crystal & case & theory & remark & result \\
\hline
reaction Ru(cyclo[C(CH2CH2)CHCHCHCH])(EtCp)* → Ru(EtCp)* + cyclo[C(CH2CH2)CHCHCHCH]* on Ru(10-11) & - & optB88-vdW//rev-vdW-DF2 & the same calculation in rev-vdW-DF2 missed its lab check & transition-state energy relative to the adsorbed reactant 0.11 eV \\
elementary step MoO2Br2* + * → MoO2Br* + Br* on Mo(110) & - & rev-vdW-DF2 & this method missed its lab check; it probably has a faster way to split & transition-state energy relative to the adsorbed reactant 0.26 eV; transition-state energy referenced to the vapor-phase reactant -5.18 eV \\
SiH2Cl2* ⟶ SiH2Cl* + Cl* at the Si-terminated (011) facet of PtSi (lattice constants b < a < c) & - & r2SCAN+rVV10//rev-vdW-DF2 & the same calculation in rev-vdW-DF2 missed its lab check & transition-state energy relative to the adsorbed reactant 0.42 eV; transition-state energy referenced to the vapor-phase reactant 0.01 eV \\
formation of CH3CH(CH3)O* and SiH2* from SiH2OCH(CH3)2* on (021)-oriented C49-TiSi2 with silicon termination (axis convention a < c < b) & - & r2SCAN+rVV10//rev-vdW-DF2 & the same calculation in rev-vdW-DF2 missed its lab check & transition-state energy relative to the adsorbed reactant 0.30 eV \\
the reaction Cu(hfac)(vtms)* → Cu(CF3C(O)CC(CF3)O)(vtms)* + H* on Al-terminated θ-CuAl2(001) & hfac: hexafluoroacetylacetonate, vtms: vinyltrimethylsilane, SiC5H12 & RPBE//rev-vdW-DF2 & it probably has a faster way to split & transition-state energy relative to the adsorbed reactant 2.16 eV; transition-state energy referenced to the vapor-phase reactant 0.92 eV \\
elementary step CH3CH2CH3* + * → CH3CH2CH2* + H* on Rh(111) & - & RPBE//rev-vdW-DF2 & the reactant is unbound in this method, so this means little & transition-state energy relative to the adsorbed reactant 0.86 eV \\
dissociation of H from adsorbed AlH2(N(CH3)3), leaving AlH(N(CH3)3)* with H* also adsorbed, on the Al-terminated (100) facet of RuAl & - & optB88-vdW//rev-vdW-DF2 & the same calculation in rev-vdW-DF2 missed its lab check & transition-state energy relative to the adsorbed reactant 0.93 eV \\
the reaction Mo((CH3)3CN)(N(CH3)2)* → Mo(N(CH3)2)* + (CH3)3CN* on Mo/N-terminated β-Mo2N(001) & - & r2SCAN+rVV10//rev-vdW-DF2 & the same calculation in rev-vdW-DF2 missed its lab check; the program warned about an electronic state; a much lower path may exist; an earlier saddle may be higher & transition-state energy relative to the adsorbed reactant 1.66 eV \\